At the r²SCAN level, Ba2RuPtGa6 (space group R-3m) shows a states at the Fermi level of 0.37 per eV per atom.

According to r²SCAN, trigonal La2ScS3 (space group P-3m1, #164) has a states at the Fermi level of 0.54 per eV per atom.

At the r²SCAN level, Pd5AuAl6 (space group Cmmm) shows a states at the Fermi level of 0.27 per eV per atom.

According to r²SCAN, Ti2FeCoSb2 (space group P-4m2) has a states at the Fermi level of 0.33 per eV per atom.

At the r²SCAN level, trigonal Zr3Fe8Al (space group P3m1, #156) shows a states at the Fermi level of 0.47 per eV per atom.

At the r²SCAN level, Hf4TiN5 (space group I4/m) shows a states at the Fermi level of 0.30 per eV per atom.

According to r²SCAN, La4CoRh (space group C2/m) has a states at the Fermi level of 0.92 per eV per atom.

According to r²SCAN, tetragonal Pd2CuZn (space group P4/mmm, #123) has a states at the Fermi level of 0.18 per eV per atom.